With r²SCAN, we obtain for ordered Sn0.5Ge0.5O2 (No. 65) (+0.75% uniaxial strain along [010]) an atomic volume of 10.8 Å³ per atom. Calculations on AlAsGa2N2 (No. 156) (+1.2% uniaxial strain along [11-20]) with GGA-PBE yield an atomic volume of 14.9 Å³ per atom.